a calculation of effective masses (r2SCAN on HSE06's structure, without spin-orbit coupling) run on monoclinic AlMgLiO3 (space group C2/m, #12) finished: smallest principal effective mass of holes = 1.37 m0, hole effective mass in the heaviest direction = 3.70 m0, vertical energy spacing from the valence band edge to the next band below = 0.14 eV, closest approach in energy of the next band to the lowest conduction band in the vicinity of the CBM = 2.30 eV, smallest energy separation to the next band among states near the valence band maximum = 0.00 eV
a calculation of effective masses (r2SCAN on HSE06's structure, without spin-orbit coupling) run on Ba2PbWO6 (space group R-3) finished: smallest principal effective mass of holes = 0.45 m0, hole effective mass in the heaviest direction = 0.63 m0, vertical energy spacing from the valence band edge to the next band below = 1.57 eV, closest approach in energy of the next band to the lowest conduction band in the vicinity of the CBM = 0.34 eV, smallest energy separation to the next band among states near the valence band maximum = 1.16 eV
a calculation of effective masses (r2SCAN on HSE06's structure, without spin-orbit coupling) run on monoclinic Ag4P2S7 (space group C2/c, #15) finished: smallest principal effective mass of holes = 0.62 m0, hole effective mass in the heaviest direction = 7.43 m0, vertical energy spacing from the valence band edge to the next band below = 0.11 eV, closest approach in energy of the next band to the lowest conduction band in the vicinity of the CBM = 0.15 eV, smallest energy separation to the next band among states near the valence band maximum = 0.00 eV, energy separation between the CBM and the opposite-spin conduction band edge = 0.00 eV
a calculation of effective masses (r2SCAN on HSE06's structure, without spin-orbit coupling) run on Ba2CdTeO6 (space group Fm-3m) finished: smallest principal effective mass of holes = 2.52 m0, hole effective mass in the heaviest direction = 2.52 m0, vertical energy spacing from the valence band edge to the next band below = 0.00 eV, closest approach in energy of the next band to the lowest conduction band in the vicinity of the CBM = 3.46 eV, smallest energy separation to the next band among states near the valence band maximum = 0.00 eV, mean m* of the heavier charge carrier (r²SCAN) = 2.52 m0
a calculation of effective masses (r2SCAN on HSE06's structure, without spin-orbit coupling) run on MgGeO3 (space group R-3c) finished: smallest principal effective mass of holes = 0.87 m0, hole effective mass in the heaviest direction = 4.87 m0, vertical energy spacing from the valence band edge to the next band below = 0.16 eV, closest approach in energy of the next band to the lowest conduction band in the vicinity of the CBM = 3.79 eV, smallest energy separation to the next band among states near the valence band maximum = 0.01 eV
a calculation of effective masses (r2SCAN on HSE06's structure, without spin-orbit coupling) run on cubic Ca4LiB3N6 (space group Im-3m, #229) finished: smallest principal effective mass of holes = 0.86 m0, hole effective mass in the heaviest direction = 0.86 m0, vertical energy spacing from the valence band edge to the next band below = 0.00 eV, smallest r2SCAN-calculated vertical energy difference between the electron band and the next band near the CB edge = 0.90 eV, smallest energy separation to the next band among states near the valence band maximum = 0.00 eV
a calculation of effective masses (r2SCAN on HSE06's structure, without spin-orbit coupling) run on orthorhombic ZrCu2SeS2 (space group Pmma, #51) finished: smallest principal effective mass of holes = 0.22 m0, hole effective mass in the heaviest direction = 2.02 m0, vertical energy spacing from the valence band edge to the next band below = 0.23 eV, closest approach in energy of the next band to the lowest conduction band in the vicinity of the CBM = 0.15 eV, smallest energy separation to the next band among states near the valence band maximum = 0.17 eV, energy separation between the CBM and the opposite-spin conduction band edge = 0.00 eV
a calculation of effective masses (r2SCAN on HSE06's structure, without spin-orbit coupling) run on orthorhombic Be2SbN3 (space group Cmc21, #36) finished: smallest principal effective mass of holes = 0.54 m0, hole effective mass in the heaviest direction = 2.01 m0, vertical energy spacing from the valence band edge to the next band below = 0.09 eV, smallest r2SCAN-calculated vertical energy difference between the electron band and the next band near the CB edge = 1.38 eV, smallest energy separation to the next band among states near the valence band maximum = 0.03 eV
a calculation of effective masses (r2SCAN on HSE06's structure, without spin-orbit coupling) run on orthorhombic AlZnSbSe (space group Pmn21, #31) finished: smallest principal effective mass of holes = 0.13 m0, hole effective mass in the heaviest direction = 11.71 m0, vertical energy spacing from the valence band edge to the next band below = 1.04 eV, closest approach in energy of the next band to the lowest conduction band in the vicinity of the CBM = 0.49 eV, smallest energy separation to the next band among states near the valence band maximum = 0.47 eV, mean m* of the heavier charge carrier (r²SCAN) = 0.33 m0
a calculation of effective masses (r2SCAN on HSE06's structure, without spin-orbit coupling) run on tetragonal Ca5Sb2O2 (space group I4/mmm, #139) finished: smallest principal effective mass of holes = 0.44 m0, hole effective mass in the heaviest direction = 2.59 m0, vertical energy spacing from the valence band edge to the next band below = 0.00 eV, closest approach in energy of the next band to the lowest conduction band in the vicinity of the CBM = 0.78 eV, smallest energy separation to the next band among states near the valence band maximum = 0.00 eV, mean m* of the heavier charge carrier (r²SCAN) = 0.61 m0
a calculation of effective masses (r2SCAN on HSE06+D3's structure, without spin-orbit coupling) run on orthorhombic LuTeCl (space group Cmcm, #63) finished: smallest principal effective mass of holes = 0.19 m0, hole effective mass in the heaviest direction = 3.13 m0, vertical energy spacing from the valence band edge to the next band below = 1.00 eV, closest approach in energy of the next band to the lowest conduction band in the vicinity of the CBM = 0.15 eV, smallest energy separation to the next band among states near the valence band maximum = 0.90 eV
a calculation of effective masses (r2SCAN on HSE06+D3's structure, without spin-orbit coupling) run on orthorhombic In3AsSe2S (space group Pmn21, #31) finished: smallest principal effective mass of holes = 0.30 m0, hole effective mass in the heaviest direction = 2.29 m0, vertical energy spacing from the valence band edge to the next band below = 0.36 eV, closest approach in energy of the next band to the lowest conduction band in the vicinity of the CBM = 0.60 eV, smallest energy separation to the next band among states near the valence band maximum = 0.07 eV
a calculation of effective masses (r2SCAN on HSE06's structure, without spin-orbit coupling) run on chalcopyrite AlAgSe2 finished: smallest principal effective mass of holes = 1.11 m0, hole effective mass in the heaviest direction = 1.49 m0, vertical energy spacing from the valence band edge to the next band below = 0.26 eV, closest approach in energy of the next band to the lowest conduction band in the vicinity of the CBM = 1.09 eV, min[E_VB1(k) − E_VB2(k)] for the top two valence bands near the VBM (r2SCAN) = 0.19 eV
a calculation of effective masses (r2SCAN on HSE06+D3's structure, without spin-orbit coupling) run on 1T-HfS2 (space group P-3m1, #164) finished: smallest principal effective mass of holes = 0.27 m0, hole effective mass in the heaviest direction = 2.47 m0, vertical energy spacing from the valence band edge to the next band below = 0.30 eV, closest approach in energy of the next band to the lowest conduction band in the vicinity of the CBM = 2.84 eV, smallest energy separation to the next band among states near the valence band maximum = 0.27 eV
a calculation of effective masses (r2SCAN on HSE06's structure, without spin-orbit coupling) run on hexagonal YRbO2 (space group P63/mmc, #194) finished: smallest principal effective mass of holes = 2.88 m0, hole effective mass in the heaviest direction = 15.43 m0, vertical energy spacing from the valence band edge to the next band below = 0.00 eV, closest approach in energy of the next band to the lowest conduction band in the vicinity of the CBM = 0.52 eV, smallest energy separation to the next band among states near the valence band maximum = 0.00 eV, energy separation between the CBM and the opposite-spin conduction band edge = 0.00 eV